r2SCAN gives BaPtRhO6 (space group P312) a number of electrons in occupied 5p states per Ba atom of 5.9, a centroid of the occupied Ba 5p PDOS (E_VBM = 0) of -11.18 eV, a number of electrons in occupied 5d states per Pt atom of 7.3, a centroid of the occupied Pt 5d PDOS (E_VBM = 0) of -4.57 eV, a number of electrons in occupied 4d states per Rh atom of 6.7 and a centroid of the occupied Rh 4d PDOS (E_VBM = 0) of -4.32 eV.

r2SCAN+rVV10 gives tetragonal strontium calcium sulfide (SrCaS2) (space group P4/mmm) a number of electrons in occupied 3p states per S atom of 5.5 and a centroid of the occupied S 3p PDOS (E_VBM = 0) of -1.26 eV.

r2SCAN gives tetragonal intermetallic CaY2Au3 (space group P4/mmm) a number of electrons in occupied 4d states per Y atom of 2.2, an Y 4d-band center vs. E_F (occupied states) of -2.64 eV, a number of electrons in occupied 5d states per Au atom of 9.6 and an Au 5d-band center vs. E_F (occupied states) of -4.93 eV.

r2SCAN predicts that orthorhombic intermetallic LaIrIn (space group Pnma) has a number of electrons in occupied 5s states per In atom of 1.1, an In 5s-band center vs. E_F (occupied states) of -5.92 eV, a number of electrons in occupied 5p states per In atom of 2.0 and an In 5p-band center vs. E_F (occupied states) of -2.86 eV.

r2SCAN predicts that monoclinic yttrium zinc selenide (Y6ZnSe5) (space group C2/m) has a number of electrons in occupied 4d states per Y atom of 2.2, a number of electrons in occupied 3d states per Zn atom of 9.9, a Zn 3d-band center vs. E_F (occupied states) of -7.23 eV, a number of electrons in occupied 4p states per Se atom of 4.6 and a Se 4p-band center vs. E_F (occupied states) of -4.94 eV.

r2SCAN gives monoclinic lithium bismuth neptunium selenide (Li3Bi2NpSe6) (space group C2/m) a number of electrons in occupied 6s states per Bi atom of 2.0, a centroid of the occupied Bi 6s PDOS (E_VBM = 0) of -10.67 eV, a number of electrons in occupied 6p states per Bi atom of 2.2, a number of electrons in occupied 6d states per Np atom of 1.9, a number of electrons in occupied 5f states per Np atom of 4.2 and a centroid of the occupied Np 5f PDOS (E_VBM = 0) of -0.34 eV.

r2SCAN+rVV10 predicts that monoclinic C14H14BrNO5 (space group P2_1) has a number of electrons in occupied 2p states per C atom of 2.7, a centroid of the occupied C 2p PDOS (E_VBM = 0) of -5.32 eV, a number of electrons in occupied 1s states per H atom of 0.7, a centroid of the occupied H 1s PDOS (E_VBM = 0) of -5.65 eV, a number of electrons in occupied 2p states per O atom of 4.4 and a centroid of the occupied O 2p PDOS (E_VBM = 0) of -4.55 eV.

r2SCAN predicts that trigonal hafnium vanadium gallium nitride (Hf3VGa2N2) (space group P3m1) has a number of electrons in occupied 4p states per Ga atom of 2.2, a Ga 4p-band center vs. E_F (occupied states) of -2.87 eV, a number of electrons in occupied 2p states per N atom of 4.0 and a N 2p-band center vs. E_F (occupied states) of -5.84 eV.

r2SCAN+rVV10 gives C12H11N2O8V (space group P21/m) a number of electrons in occupied 2p states per C atom of 2.6, a centroid of the occupied C 2p PDOS (E_VBM = 0) of -5.33 eV, a number of electrons in occupied 2p states per O atom of 4.7 and a centroid of the occupied O 2p PDOS (E_VBM = 0) of -3.35 eV.

r2SCAN gives tetragonal intermetallic LaAu5In (space group I-4m2) a number of electrons in occupied 5s states per In atom of 1.3, an In 5s-band center vs. E_F (occupied states) of -6.32 eV, a number of electrons in occupied 5p states per In atom of 2.4 and an In 5p-band center vs. E_F (occupied states) of -3.99 eV.

r2SCAN predicts that KNaP3 (space group Fmmm) has a number of electrons in occupied 3p states per K atom of 6.0, a centroid of the occupied K 3p PDOS (E_VBM = 0) of -14.86 eV, a number of electrons in occupied 3p states per P atom of 3.8 and a centroid of the occupied P 3p PDOS (E_VBM = 0) of -3.58 eV.

r2SCAN gives hexagonal intermetallic Y3IrGa3Sn2 (space group P-62m) a number of electrons in occupied 4d states per Y atom of 2.1, an Y 4d-band center vs. E_F (occupied states) of -2.75 eV, a number of electrons in occupied 5d states per Ir atom of 8.0, an Ir 5d-band center vs. E_F (occupied states) of -3.19 eV, a number of electrons in occupied 4s states per Ga atom of 1.1 and a Ga 4s-band center vs. E_F (occupied states) of -7.14 eV.

r2SCAN+U predicts that beta-uranous-uranic oxide has a number of electrons in occupied 6d states per U atom of 1.5, a centroid of the occupied U 6d PDOS (E_VBM = 0) of -4.03 eV, a number of electrons in occupied 5f states per U atom of 2.5, a centroid of the occupied U 5f PDOS (E_VBM = 0) of -2.05 eV, a number of electrons in occupied 2p states per O atom of 4.5 and a centroid of the occupied O 2p PDOS (E_VBM = 0) of -3.02 eV.

r2SCAN gives La2Rh2GeSi (space group P4mm) a number of electrons in occupied 5d states per La atom of 2.3, a La 5d-band center vs. E_F (occupied states) of -2.29 eV, a number of electrons in occupied 4f states per La atom of 0.2, a La 4f-band center vs. E_F (occupied states) of -2.19 eV, a number of electrons in occupied 4d states per Rh atom of 8.3 and a Rh 4d-band center vs. E_F (occupied states) of -3.35 eV.

r2SCAN+U+rVV10 gives TiH2Br3 (space group P63/mmc) a number of electrons in occupied 3d states per Ti atom of 2.5, a centroid of the occupied Ti 3d PDOS (E_VBM = 0) of -2.40 eV, a number of electrons in occupied 1s states per H atom of 1.0, a centroid of the occupied H 1s PDOS (E_VBM = 0) of -4.78 eV, a number of electrons in occupied 4p states per Br atom of 5.4 and a centroid of the occupied Br 4p PDOS (E_VBM = 0) of -2.71 eV.

r2SCAN+rVV10 predicts that TlInSiS4 (space group Pnma) has a number of electrons in occupied 6s states per Tl atom of 1.9, a centroid of the occupied Tl 6s PDOS (E_VBM = 0) of -3.85 eV, a number of electrons in occupied 6p states per Tl atom of 0.7, a number of electrons in occupied 5s states per In atom of 0.9, a centroid of the occupied In 5s PDOS (E_VBM = 0) of -6.00 eV and a number of electrons in occupied 5p states per In atom of 1.6.

r2SCAN gives orthorhombic intermetallic SrMg2Zn3 (space group Cmcm) a number of electrons in occupied 3d states per Zn atom of 10 and a Zn 3d-band center vs. E_F (occupied states) of -7.41 eV.

r2SCAN gives PbOs(PO4)2 (space group C2/m) a number of electrons in occupied 3p states per P atom of 1.0, a centroid of the occupied P 3p PDOS (E_VBM = 0) of -7.32 eV, a number of electrons in occupied 2p states per O atom of 5.0 and a centroid of the occupied O 2p PDOS (E_VBM = 0) of -5.21 eV.

r2SCAN+rVV10 predicts that orthorhombic barium palladium phosphide (BaPdP2) (space group Amm2) has a number of electrons in occupied 5p states per Ba atom of 6.0, a Ba 5p-band center vs. E_F (occupied states) of -13.45 eV, a number of electrons in occupied 4d states per Pd atom of 9.2, a Pd 4d-band center vs. E_F (occupied states) of -3.64 eV, a number of electrons in occupied 3p states per P atom of 4.0 and a P 3p-band center vs. E_F (occupied states) of -3.64 eV.

r2SCAN predicts that cubic strontium yttrium tantalate (Sr2YTaO6) (space group Fm-3m) has a number of electrons in occupied 4d states per Y atom of 1.3, a centroid of the occupied Y 4d PDOS (E_VBM = 0) of -2.56 eV, a number of electrons in occupied 5d states per Ta atom of 2.4, a centroid of the occupied Ta 5d PDOS (E_VBM = 0) of -3.48 eV, a number of electrons in occupied 2p states per O atom of 5.1 and a centroid of the occupied O 2p PDOS (E_VBM = 0) of -1.86 eV.

r2SCAN+U+rVV10 predicts that trigonal potassium silver manganese chloride (K3AgMn2Cl8) (space group P-3m1) has a number of electrons in occupied 3p states per Cl atom of 5.7 and a centroid of the occupied Cl 3p PDOS (E_VBM = 0) of -2.64 eV.

r2SCAN predicts that hexagonal intermetallic Nb2IrGa3 (space group P6_3/mmc) has a number of electrons in occupied 4p states per Ga atom of 2.3 and a Ga 4p-band center vs. E_F (occupied states) of -4.30 eV.

r2SCAN predicts that Y2ZrInO (space group P4/mmm) has a number of electrons in occupied 5p states per In atom of 2.5, an In 5p-band center vs. E_F (occupied states) of -2.26 eV, a number of electrons in occupied 2p states per O atom of 4.8 and an O 2p-band center vs. E_F (occupied states) of -6.87 eV.

r2SCAN+rVV10 predicts that orthorhombic CdAg2Br2Cl2 (space group Pmn2_1) has a number of electrons in occupied 3p states per Cl atom of 5.6 and a centroid of the occupied Cl 3p PDOS (E_VBM = 0) of -2.85 eV.